{"formula": "MgAg2In", "sg": "P4/mmm", "xc": "r2SCAN", "incompressibility [GPa]": 71}
{"formula": "VNiGa", "sg": "I4mm", "xc": "r2SCAN", "interband imaginary permittivity ε″ at 0.5 eV": 42, "interband imaginary permittivity ε″ at 0.75 eV": 39, "interband imaginary permittivity ε″ at 1 eV": 31, "interband imaginary permittivity ε″ at 1.25 eV": 28, "interband imaginary permittivity ε″ at 1.5 eV": 24, "interband imaginary permittivity ε″ at 2 eV": 23}
{"formula": "YCu2Si2", "sg": "I4/mmm", "xc": "r2SCAN", "NN Si–Si separation [Å]": 2.35, "closest Cu–Si contact distance [Å]": 2.37, "closest Y–Si contact distance [Å]": 3.04}
{"formula": "V6NiGe", "sg": "Pm-3", "xc": "r2SCAN", "number of 3d electrons per vanadium atom in filled states": 4.0, "occupied V 3d band centre relative to E_F [eV]": -1.71, "number of 3d electrons per nickel atom in filled states": 8.7, "occupied Ni 3d band centre relative to E_F [eV]": -2.66, "number of 4s electrons per germanium atom in filled states": 1.3, "occupied Ge 4s band centre relative to E_F [eV]": -9.91}
{"formula": "Rb3PuV2O8", "sg": "P-3m1", "xc": "r²SCAN+U", "distance to the convex hull [meV atom⁻¹]": 9, "crystal density [g/cm^3]": 4.79}
{"formula": "Ca2Cu3Zn2", "sg": "C2/m", "xc": "r2SCAN", "number of 3d electrons per copper atom in filled states": 9.8, "occupied Cu 3d band centre relative to E_F [eV]": -3.07, "number of 3d electrons per zinc atom in filled states": 10, "occupied Zn 3d band centre relative to E_F [eV]": -7.54}
{"formula": "InSnBi2", "sg": "P4/mmm", "xc": "r²SCAN+rVV10", "density of states at the Fermi energy [per eV per atom]": 0.54}
{"formula": "Tb2Cr2C3", "sg": "C2/m", "xc": "r2SCAN", "elastic constant C46 [GPa]": 19.0}
{"formula": "TiV2Fe", "sg": "Immm", "xc": "r2SCAN", "enthalpy of formation [eV/atom]": -0.09}
{"formula": "Ca2GaGe", "sg": "Amm2", "xc": "r2SCAN", "number of 4s electrons per gallium atom in filled states": 1.4, "occupied Ga 4s band centre relative to E_F [eV]": -5.95, "number of 4p electrons per gallium atom in filled states": 2.8, "occupied Ga 4p band centre relative to E_F [eV]": -1.82, "number of 4s electrons per germanium atom in filled states": 1.5, "occupied Ge 4s band centre relative to E_F [eV]": -8.09}
{"formula": "Rb4KAt5", "sg": "Immm", "xc": "r²SCAN+rVV10", "enthalpy of formation [eV/atom]": -1.51}
{"formula": "Ba2CrHO3", "sg": "Immm", "xc": "r2SCAN", "effective mass of holes in the b direction [m_0]": 3.2, "a-axis hole mass m_h,a [m_0]": 3.9, "effective hole mass along the crystallographic c axis [m_0]": 11}
{"formula": "La2Co3Si", "sg": "R-3m", "xc": "r2SCAN", "net magnetic moment μ [Bohr magnetons per atom]": 0.05}
{"formula": "CsCo2MnBr8", "sg": "R-3", "xc": "HSE06", "calculated band gap [eV]": 0.00}
{"formula": "PtZn2", "sg": "Cmcm", "xc": "r2SCAN", "absorption cross section per unit volume of a small sphere in water from 400 to 700 nm [μm²/μm³]": 20, "absorption cross section per unit volume of a small sphere in water from 700 to 1350 nm [μm²/μm³]": 5.2}
{"formula": "Y3Sb2S", "sg": "Immm", "xc": "r²SCAN+rVV10", "lightness (L*)": 65, "a*": -2, "CIE b*": -2, "CIELAB chroma": 3}
{"formula": "MgMnSiO5", "sg": "P-1", "xc": "r²SCAN+U", "enthalpy of formation [eV/atom]": -2.60}
{"formula": "Sr2Ag", "sg": "C2/m", "xc": "r2SCAN", "NN Ag–Ag separation [Å]": 2.91, "closest Sr–Ag contact distance [Å]": 3.30}
{"formula": "Zr2CoAu", "sg": "Amm2", "xc": "r2SCAN", "density of states at the Fermi energy [per eV per atom]": 0.40}
{"formula": "Ba4LaCrTi4O15", "sg": "Cmmm", "xc": "r²SCAN+U shifted to the HSE06 gap", "refractive index n along [100] at λ = 589 nm": 2.37, "refractive index for 589 nm light polarised parallel to the b-axis": 2.38, "real part of the refractive index for E ∥ c at 589 nm": 2.34}
{"formula": "SrCrN2", "sg": "P2_1/c", "xc": "r2SCAN", "incompressibility [GPa]": 92}
{"formula": "TiCo6Zn5", "sg": "P2/m", "xc": "r2SCAN", "net magnetic moment μ [Bohr magnetons per atom]": 0.00}
{"formula": "Y4Ni4Al", "sg": "C2/m", "xc": "r2SCAN", "unscreened free-carrier plasma energy ħω_p [eV]": 3.27, "smallest principal value of unscreened ħω_p [eV]": 2.51, "energy of the lowest plasmon mode [eV]": 13.55, "localized surface plasmon resonance quality factor −ε_1/ε_2 at 633 nm": 0.19, "absorptance averaged over the solar spectrum in the opaque limit [%]": 38, "VLT (10 nm film) [%]": 26}
{"formula": "C6H4ClN3O4", "sg": "P2_1", "xc": "r²SCAN+rVV10", "Bader volume averaged over C sites [Å3]": 8.9, "Bader volume averaged over H sites [Å3]": 3.8, "Bader volume averaged over O sites [Å3]": 16.0, "Bader volume averaged over N sites [Å3]": 9.9, "Bader volume averaged over Cl sites [Å3]": 27.8}
{"formula": "LuOs2Si2", "sg": "I4/mmm", "xc": "r2SCAN", "interband imaginary permittivity ε″ at 0.5 eV": 47, "interband imaginary permittivity ε″ at 0.75 eV": 35, "interband imaginary permittivity ε″ at 1 eV": 26, "interband imaginary permittivity ε″ at 1.25 eV": 21, "interband imaginary permittivity ε″ at 1.5 eV": 13, "interband imaginary permittivity ε″ at 2 eV": 6.6}
{"formula": "Sr4O(SeO3)Se2", "sg": "Pm", "xc": "HSE06", "calculated direct band gap [eV]": 3.39, "calculated band-gap energy (incl. SOC) [eV]": 3.32}
{"formula": "C11H23N3OS2", "sg": "P-1", "xc": "r²SCAN+rVV10", "electron density-of-states effective mass [m_0]": 7.8, "conduction-band effective DOS at 300 K [cm^-3]": 5.4e+20, "energy difference between the first and second conduction bands [eV]": 0.05, "hole DOS mass m_dh [m_0]": 26, "effective density of states at the valence band edge at 300 K [cm^-3]": 3.4e+21, "energy separation between the two highest valence bands [eV]": 0.00}
{"formula": "V12Sn3Sb", "sg": "Pmmm", "xc": "r2SCAN", "volume [Å3/atom]": 15.4}
{"formula": "La3CoBi", "sg": "Pnma", "xc": "r²SCAN+rVV10", "main component V_zz of the EFG tensor at Co [×10²¹ V/m²]": 13.9, "EFG asymmetry parameter η at the Co site": 0.29, "Co quadrupolar coupling magnitude [MHz]": 141, "highest NQR transition frequency for Co [MHz]": 30.1, "main component V_zz of the EFG tensor at Bi [×10²¹ V/m²]": -7.62, "EFG asymmetry parameter η at the Bi site": 0.36}
{"formula": "Li7Nb8O24", "sg": "P1", "xc": "r2SCAN", "number of 4d electrons per niobium atom in filled states": 2.5, "centroid of the occupied Nb 4d PDOS (E_VBM = 0) [eV]": -3.35, "number of 2p electrons per oxygen atom in filled states": 4.9, "centroid of the occupied O 2p PDOS (E_VBM = 0) [eV]": -1.95}
{"formula": "Na3Eu3AlP4", "sg": "P6_3mc", "xc": "r2SCAN", "Eu quadrupolar coupling magnitude [MHz]": 162, "highest NQR transition frequency for Eu [MHz]": 45.1, "main component V_zz of the EFG tensor at Al [×10²¹ V/m²]": 0.98, "EFG asymmetry parameter η at the Al site": 0.00, "Al quadrupolar coupling magnitude [MHz]": 3.47, "highest NQR transition frequency for Al [MHz]": 1.04}
{"formula": "Mn3ZnCN", "sg": "P-3m1", "xc": "r2SCAN", "main component V_zz of the EFG tensor at Zn [×10²¹ V/m²]": -4.82, "EFG asymmetry parameter η at the Zn site": 0.00, "Zn quadrupolar coupling magnitude [MHz]": 14.2, "highest NQR transition frequency for Zn [MHz]": 4.26, "main component V_zz of the EFG tensor at C [×10²¹ V/m²]": 0.48, "EFG asymmetry parameter η at the C site": 0.70}